Within PBE, PtSr (Cmcm) is found to have a ΔEf of -0.78 eV per atom.
cubic HOY (F-43m) was studied in r²SCAN+D4, where its ΔEf equals -2.55 eV per atom.
Within r2SCAN, Sc3CO2 (I4/mmm) is found to have a ΔEf of -2.49 eV per atom.
Within r2SCAN, BaIr2B2H (I4mm) is found to have a ΔEf of -0.60 eV per atom.
CEu2F2N2 (P-3m1) was studied in r2SCAN, where its ΔEf equals -2.29 eV per atom.
Within r²SCAN+rVV10, BrClMn (P21/c) is found to have a ΔEf of -1.44 eV per atom.
Within r2SCAN, MgZn2N2 (C2/c) is found to have a ΔEf of -0.29 eV per atom.
KNi3Sn5 (P6/mmm) was studied in PBE, where its ΔEf equals -0.21 eV per atom.
Within r2SCAN, CeMg2Si2-type As2BaPd2 is found to have a ΔEf of -0.85 eV per atom.
Within r2SCAN, Ni2Pd2Rh (I4mm) is found to have a ΔEf of 0.03 eV per atom.
ordered Ga0.5Al1.5O3 (Cm) was studied in r2SCAN, where its ΔEf equals -2.99 eV per atom.
SmTh2Al6 (P6/mmm) was studied in r2SCAN, where its ΔEf equals -0.51 eV per atom.
Within r2SCAN, ClNTh (P4/nmm) is found to have a ΔEf of -2.44 eV per atom.
zinc-blende PoZn was studied in r²SCAN+rVV10, where its ΔEf equals -0.27 eV per atom.
Within r2SCAN, CsO4VZn (Pna21) is found to have a ΔEf of -2.32 eV per atom.
CdF6NaTl (Imm2) was studied in r2SCAN, where its ΔEf equals -2.42 eV per atom.
Within r2SCAN, AlMoO7V (P21) is found to have a ΔEf of -2.50 eV per atom.
Within r²SCAN+rVV10, Li2Os2Rh3Ti4 (I4/mmm) is found to have a ΔEf of -0.65 eV per atom.
Within r²SCAN+rVV10, CsCaAs (P4/nmm) is found to have a ΔEf of -1.08 eV per atom.
GdLa2LuO6 (P21/c) was studied in r2SCAN, where its ΔEf equals -3.72 eV per atom.
Within r2SCAN, NbO6Rb2V (Pmc21) is found to have a ΔEf of -2.58 eV per atom.
Within r2SCAN, FNa3S3Si (R3m) is found to have a ΔEf of -1.62 eV per atom.
Within r2SCAN, Al2Mg9Pt4Rh6 (I4/mmm) is found to have a ΔEf of -0.79 eV per atom.
HfO4Rb4 (P-421c) was studied in r2SCAN, where its ΔEf equals -2.19 eV per atom.